Task: estimate the r2SCAN+rVV10 result for the reaction P (adatom) + As (top layer) → P (top layer) + As (adatom) (incorporation of an adatom) on clean AlAs (110) (surface supercell of 1.36 nm²).
Answer: Bader charge of the P atom (as an adatom) -0.92 e and Bader charge of the P atom (in the top layer) -1.59 e